| Crystal | Space group | Case | Method | Remark | Substitution energy E_sub [eV] |
|---|---|---|---|---|---|
| hexagonal Ti6TaSiC4 | P-6m2 | niobium on the tantalum site (Nb_{Ta}), sublattice concentration 1/4 | r²SCAN+SOC | - | 0.0 |
| trigonal Cd4Zn4S5Te3 | P3m1 | chlorine on the sulfur site (Cl_{S}) (site 5 of 5), sublattice concentration 1/15 | r²SCAN+rVV10 | - | 0.8 |
| rhombohedral MgCN2 | R-3m | selenium on the nitrogen site (Se_{N}), sublattice concentration 1/32 | SevenNet-l3i5 (machine-learned potential) | - | 2.9 |
| tetragonal Tl5Te3 | I4/mcm | phosphorus on the tellurium site (P_{Te}) (10-fold site), sublattice concentration 1/12 | SevenNet-0 (machine-learned potential) | - | 1.5 |
| GaVO4 | Cmcm | Ge substituting for Ga, 1 in 6 | DFT (PBEsol) | - | 1.8 |
| Pb5S3Se2 | C2/m | P substituting for S (site 1 of 2), 1 in 9 | DFT (PBEsol) | - | 1.8 |
| shandite Ni3Pb2S2 | - | zinc on the nickel site (Zn_{Ni}), sublattice concentration 1/12 | r2SCAN meta-GGA | doubtful | 0.6 |
| hexagonal Mg2Ga | P-62m | lithium on the magnesium site (Li_{Mg}) (next to 6 Ga and 6 Mg), sublattice concentration 1/24 | r²SCAN-L | - | -0.5 |
| MgCo2B2 | I4/mmm | In substituting for Mg, 1 in 5 | DFT-LDA | doubtful: it includes the strain energy of another functional's geometry | 1.2 |
| tetragonal BaCu6As2 | P4/mmm | phosphorus on the arsenic site (P_{As}), sublattice concentration 1/8 | HSE06 hybrid DFT | - | -0.1 |
| YSi2 | P6/mmm | Pt substituting for Si, 1 in 16 | HSE06 hybrid DFT | - | -4.0 |
| tetragonal Mo2RuAl5 | P4/mmm | iron on the ruthenium site (Fe_{Ru}), sublattice concentration 1/4 | HSE06 hybrid DFT | doubtful: it includes the strain energy of another functional's geometry | -1.0 |
| scheelite ZrGeO4 | - | zinc on the zirconium site (Zn_{Zr}), sublattice concentration 1/8 | r²SCAN+D3(BJ)-ATM | - | 11.8 |
| orthorhombic Zn2PN3 | Cmc2_1 | tin on the zinc site (Sn_{Zn}), sublattice concentration 1/12 | TM | doubtful: it includes the strain energy of another functional's geometry | 3.2 |
| InAlAs2 | P3m1 | Si substituting for Al, 1 in 9 | HSE06 hybrid DFT | doubtful | 2.3 |
| hexagonal YPd2Al | P6_3/mmc | nickel on the aluminum site (Ni_{Al}), sublattice concentration 1/8 | SOGGA | doubtful | 1.5 |
| α-La2W2O9 | - | scandium on the lanthanum site (Sc_{La}) (site 1 of 2), sublattice concentration 1/4 | DFT (PBEsol) | - | 2.0 |
| tetragonal TiPt6Sn | P4/mmm | indium on the tin site (In_{Sn}), sublattice concentration 1/4 | DFT (PBEsol) | - | -0.3 |
| SrCaRh2Ge2 | P4mm | Ta substituting for Ca, 1 in 4 | r2SCAN meta-GGA | - | 2.1 |
| tetragonal PtAgCu2 | P4/mmm | lithium on the silver site (Li_{Ag}), sublattice concentration 1/8 | SevenNet-l3i5 (machine-learned potential) | - | -0.4 |
| rhombohedral AuAg3In | R3m | zinc on the indium site (Zn_{In}), sublattice concentration 1/7 | DFT (PBEsol) | doubtful | -0.4 |
| tetragonal CuTi2Te4 | I4_1/amd | chromium on the copper site (Cr_{Cu}), sublattice concentration 1/4 | r2SCAN meta-GGA | - | 0.3 |
| cubic Ti6Ir7Al16 | Fm-3m | gallium on the aluminum site (Ga_{Al}) (13-fold site), sublattice concentration 1/16 | HSE06 hybrid DFT | - | 0.6 |
| cubic YAg5 | F-43m | zinc on the silver site (Zn_{Ag}) (6-fold site), sublattice concentration 1/20 | r2SCAN meta-GGA | - | -0.4 |
| orthorhombic AgPS | Pnma | tellurium on the sulfur site (Te_{S}), sublattice concentration 1/8 | BEEF-vdW | doubtful: it includes the strain energy of another functional's geometry | 0.8 |
| Ba2Pt6GaGe | R-3m | Rb substituting for Ba, 1 in 6 | r²SCAN+SOC | doubtful: it includes the strain energy of another functional's geometry | 2.0 |
| WMnRu2 | Fm-3m | Nb substituting for W, 1 in 8 | PET-OMat-S (machine-learned potential) | - | -0.8 |
| monoclinic Sn5Ge5Si2 | Pm | carbon on the germanium site (C_{Ge}) (next to 2 Ge and 2 Sn), sublattice concentration 1/10 | DFT (PBEsol) | - | 3.2 |
| tetragonal ScSi2NbO8 | I-4 | bismuth on the silicon site (Bi_{Si}) (site 2 of 2), sublattice concentration 1/4 | rev-vdW-DF2 | doubtful: it includes the strain energy of another functional's geometry | 6.5 |
| orthorhombic ScPtGe | Pnma | gold on the platinum site (Au_{Pt}), sublattice concentration 1/8 | r2SCAN meta-GGA | - | 1.2 |
| cation-ordered rock-salt Li3NbO4 | - | yttrium on the niobium site (Y_{Nb}), sublattice concentration 1/4 | DFT (PBEsol) | - | 4.7 |
| orthorhombic MgLa2Zn4In3 | C222 | cadmium on the indium site (Cd_{In}) (4-fold site), sublattice concentration 1/9 | PET-MAD-S 1.6 (machine-learned potential) | - | 0.5 |